DFT results

When an O dopant on a N site (ON) (site 1 of 3) in trigonal Al5BN3As3 (P3m1, trigonal) (1 out of 12) is calculated with HSE06 (remark: doubtful: it includes the strain energy of another functional's geometry), the substitutional energy is -0.73 eV.

We ran r²SCAN+SOC on La substituting for Sr in SrCuO2 (Cmcm) (1 in 8) (remark: doubtful: it includes the strain energy of another functional's geometry) and found that its substitutional energy is -1.53 eV.

We ran SevenNet-l3i5 (machine-learned potential) on neutral Ta on the Si site (TaSi) in trigonal TaNb2SiC4 (P3m1, trigonal) (32-atom cell, chemical potentials of the pure elements) and found that its defect formation enthalpy ΔHf is -0.76 eV.

We ran rVV10 on a two-dimensional crystal of rhombohedral Co3NiO8 (R-3m, rhombohedral) (2L) and found that its density of states within about 0.2 eV of the Fermi energy is 0.669 states/eV per atom, its spin polarization near the Fermi level is -78.77 % and its maximum atom-resolved spin moment is 0.730 μB.

We ran BEEF-vdW on tetragonal Ca2Au4Zn3Sn (P-4m2, tetragonal) and found that its density of states within about 0.4 eV of the Fermi energy is 0.392 states/eV per atom.

When a neutral La vacancy (next to 3 Sb and 3 Te) in La6BiSb3Te2 (P-1) (36-atom cell) is calculated with HISS, the density of states within about 0.4 eV of the Fermi energy is 0.225 states/eV per atom.

We ran MACE-MPA-0 (machine-learned potential) on a neutral K vacancy in K2VBr6 (Fm-3m) (36-atom cell, from the pure elements) and found that its defect formation enthalpy ΔHf is 3.61 eV.

We ran r2SCAN on the (11-20) surface of YNiCuZn (R3m) (4.1 Å film) and found that its workfunction is 4.00 eV.

When Y8Si3PTe4 (R-3m) is calculated with r2SCAN, the density of states within about 0.4 eV of the Fermi energy is 0.201 states/eV per atom.

We ran HSE06 on the (11-20) surface of Hf3N4 (R-3m) (8.5 Å film) and found that its valence band maximum below the vacuum level is 3.75 eV.

When a neutral Au-on-Pt antisite (next to 2 Au and 10 Pt) in Pt8Au (I4/mmm) (27-atom cell, Pt-rich) is calculated with r2SCAN, the defect formation enthalpy ΔHf is -0.20 eV.

We ran EAM (force field) on orthorhombic Pt4Pd3 (Immm, orthorhombic) and found that its mean atomic volume is 14.8 Å³ per atom.

We ran r2SCAN on rhombohedral Ru2Pt3 (R-3m, rhombohedral) and found that its mean atomic volume is 14.6 Å³ per atom.

We ran r2SCAN on chalcopyrite CuBSe2 and found that its a is 5.286 angstrom and its c is 9.673 angstrom.

When a Ga dopant on a Si site (GaSi) in monoclinic Cu2HgSiS3Te (Cm, monoclinic) (1 out of 4) is calculated with LDA (remark: doubtful: it includes the strain energy of another functional's geometry), the substitutional energy is -0.11 eV.

When monoclinic ordered Cu2Zn0.5Cd0.5GeTe4 (C2, monoclinic) is calculated with PBEsol, the average distance d_avg from Cd to the 4 nearest atoms is 2.771 angstrom and the average distance d_avg from Zn to the 4 nearest atoms is 2.638 angstrom.

When a neutral Sc vacancy in ScAuO3 (Cmmm) (30-atom cell) is calculated with r²SCAN+rVV10, the calculated widest DOS gap near the Fermi level EF is 0.585 eV and the calculated HOMO-LUMO energy gap ΔEHL is 0.000 eV.

We ran PBEsol on FePt3 (P4/mmm) and found that its a is 3.869 angstrom and its c is 3.826 angstrom.

We ran HSE06 on hexagonal LiAuC2 (P-6m2, hexagonal) and found that its calculated widest DOS gap near the Fermi level EF is 2.117 eV and its calculated HOMO-LUMO energy gap ΔEHL is 2.117 eV.

We ran r2SCAN on the (110) surface of Ti4Ga5Sn (P4/m) (13.4 Å film) and found that its density of states within about 0.2 eV of the Fermi energy is 0.719 states/eV per atom.

When the (110) surface of CaInAs (P4/nmm) (11.7 Å film) is calculated with PBEsol, the density of states within about 0.2 eV of the Fermi energy is 0.287 states/eV per atom.

We ran MACE-MPA-0+D3(BJ) (machine-learned potential) on a two-dimensional crystal of monoclinic HfPt3S8 (C2/m, monoclinic) (thickness 1 layer) and found that its enthalpy of formation is -0.53 eV/atom.

When monoclinic Mg2Y2Pd8SnPb3 (Cm, monoclinic) is calculated with PBEsol, the density of states within about 0.4 eV of the Fermi energy is 0.421 states/eV per atom and the excess enthalpy over a mechanical mixture of R-3m MgYPd4Sn2 and R-3m MgYPd4Pb2 is -2.977 meV per atom.

When the neutral Pt vacancy (VPt) (next to 5 Se and 1 Te) in monoclinic Pt3SSe3Te2 (Cm, monoclinic) (27-atom cell, chemical potentials of the pure elements) is calculated with rVV10 (remark: doubtful: the cell, or its vacuum, may be too small for this result), the defect formation enthalpy ΔHf is 1.97 eV.

We ran HSE06 on the neutral Se vacancy (VSe) (site 2 of 4) in trigonal Cd2ZnSSe2 (P3m1, trigonal) (36-atom cell, chemical potentials of the pure elements) (remark: doubtful: it includes the strain energy of another functional's geometry) and found that its defect formation enthalpy ΔHf is 2.72 eV.

When neutral Cu on the Al site (CuAl) in tetragonal PdCuAl2 (P4/mmm, tetragonal) (supercell of 32 atoms) is calculated with r2SCAN, the average outward relaxation of the first-neighbor shell around the defect is 0.026 angstrom and the largest displacement of a host atom is 0.073 angstrom.

We ran r2SCAN on a two-dimensional crystal of ZrPtSSe3 and found that its calculated widest DOS gap near the Fermi level EF is 0.893 eV and its calculated HOMO-LUMO energy gap ΔEHL is 0.893 eV.

We ran r²SCAN50 on monoclinic Cd5BeS3Te3 (Cm, monoclinic) and found that its median optical transition energy E_med is 8.249 eV.

When the neutral Al vacancy (VAl) (site 1 of 5) in rhombohedral Ga2Al5P4As3 (R3m, rhombohedral) (supercell of 42 atoms) is calculated with GAM (remark: doubtful: the moment doesn't fit the electron count, so bands are partly filled on this k-mesh), the cell spin magnetic moment is 2.817 μB and the maximum atom-resolved spin moment is 0.317 μB.

We ran LDA on a (1 0 0)-oriented tetragonal Cu5Zn2Al surface (I4/mmm, tetragonal) (9.3 Å slab) (remark: doubtful) and found that its density of states within about 0.2 eV of the Fermi energy is 0.273 states/eV per atom.

When Ga substituting for Mg in K2MgC2O6 (R-3m) (1 in 4) is calculated with rev-vdW-DF2, the calculated HOMO-LUMO energy gap ΔEHL is 0.193 eV.

When monoclinic ordered Si0.5Ge0.5N2 (P21/c, monoclinic) is calculated with HSE06, the mean atomic volume is 7.8 Å³ per atom.